Calculated properties

When Mn3O4 (I41/amd) is measured, the formation enthalpy is -1387 kJ/mol, or -2.054 eV/atom (298 K). At the DFT (r2SCAN) level, Mn3O4 in #63 shows a formation energy per atom of -2.0 eV/atom.

According to DFT (PBEsol), Ni6Mg2B in #225 has a formation energy per atom of -0.3 eV/atom.

At the DFT (r2SCAN) level, YLiSiO4 in #14 shows a formation energy per atom of -3.2 eV/atom.

According to r2SCAN+U, LiPdCrF6 in P-31c has a formation energy per atom of -2.6 eV/atom.

In experiments on HfK2Cl6 (Fm-3m), the formation enthalpy is -1957 kJ/mol, or -2.254 eV/atom (298 K). At the HSEsol level, HfK2Cl6 in #87 shows a formation energy per atom of -2.1 eV/atom.

At the DFT (r2SCAN) level, MgSrSi2N4 in #190 shows a formation energy per atom of -1.3 eV/atom.

According to r2SCAN+U, FeMnKO4 in #1 has a formation energy per atom of -1.9 eV/atom.

According to DFT (r2SCAN), Zr3Hf2O10 in #44 has a formation energy per atom of -3.7 eV/atom.

According to DFT (r2SCAN), PbSiO4 in #141 has a formation energy per atom of -1.9 eV/atom.

At the DFT (r2SCAN) level, MgCuTlSe2 in #119 shows a formation energy per atom of -0.7 eV/atom.

At the HSEsol level, K2Cd2InP3 in Amm2 shows a formation energy per atom of -0.3 eV/atom.

At the DFT (r2SCAN) level, PdNi3MnLa in #194 shows a formation energy per atom of -0.3 eV/atom.

According to DFT (PBE), SmZn2 in Imma has a formation energy per atom of -0.4 eV/atom.

At the DFT (r2SCAN) level, KIrF7 in R3 shows a formation energy per atom of -1.9 eV/atom.

According to DFT (r2SCAN), CuRb2F4 in #139 has a formation energy per atom of -2.5 eV/atom.

According to DFT (r2SCAN), K2Rb3I5 in #12 has a formation energy per atom of -1.7 eV/atom.

At the DFT (r2SCAN) level, Cu2Te3 in #71 shows a formation energy per atom of 0.1 eV/atom.

At the DFT (r2SCAN) level, MnLuSi2 in #141 shows a formation energy per atom of -0.6 eV/atom.

At the r2SCAN+rVV10 level, FeZr2P2 in #11 shows a formation energy per atom of -1.1 eV/atom.

At the DFT (r2SCAN) level, CoZr2P in #11 (spin-unpolarized) shows a formation energy per atom of -1.0 eV/atom.

According to r2SCAN+rVV10, MnNi4S4 in #111 has a formation energy per atom of -0.5 eV/atom.

According to DFT (r2SCAN), U3AsN4 in #123 has a formation energy per atom of -1.6 eV/atom.

At the DFT (r2SCAN) level, PbNi2Lu in #225 shows a formation energy per atom of -0.2 eV/atom.

At the DFT (PBE) level, ScNdSe3 in #62 shows a formation energy per atom of -1.8 eV/atom.